Within DFT-r2SCAN, the TiNb$_{2}$Mo$_{3}$ (010) surface (Cmm2, #35) (t$_{film}$ = 11.3 Å) is found to have a density of states N(E) averaged over approximately E$_{F}$ ± 0.2 eV of 1.067 states/eV per atom.
Within DFT (LDA), the Hf$_{2}$CSi (11$\bar{2}$0) surface (P6$_{3}$/mmc, #194) (t$_{film}$ = 6.5 Å) (remark: doubtful) is found to have a density of states N(E) averaged over approximately E$_{F}$ ± 0.2 eV of 0.579 states/eV per atom.
The (001) surface of ZrNi4P2 (P42/mnm) (3.5 Å film) was studied in DFT (LDA), where its density of states N(E) averaged over approximately E$_{F}$ ± 0.2 eV equals 0.883 states/eV per atom.
Within rMS-RPBEl, Ni$_{3}$AuZn$_{2}$ (P4/mmm, #123) is found to have a density of states N(E) averaged over approximately E$_{F}$ ± 0.2 eV of 0.444 states/eV per atom.
the TiFeIrGa (110) surface (F$\bar{4}$3m, #216) (t$_{film}$ = 8.4 Å) was studied in DFT-r2SCAN (remark: doubtful), where its density of states N(E) averaged over approximately E$_{F}$ ± 0.2 eV equals 0.731 states/eV per atom, its spin polarisation near the Fermi level equals -26.38 % and its maximum site-projected spin moment equals 2.630 μB.
Within DFT-HSE06, the TiRuSi (010) surface (Pnma, #62) (t$_{film}$ = 5.9 Å) is found to have a density of states N(E) averaged over approximately E$_{F}$ ± 0.2 eV of 0.491 states/eV per atom.
Within mBEEF, Mo3N2 (R-3m) is found to have a density of states N(E) averaged over approximately E$_{F}$ ± 0.2 eV of 0.513 states/eV per atom.
the MoAl$_{2}$ (001) surface (Cmcm, #63) (t$_{film}$ = 9.2 Å) was studied in DFT-r2SCAN, where its density of states N(E) averaged over approximately E$_{F}$ ± 0.2 eV equals 0.643 states/eV per atom.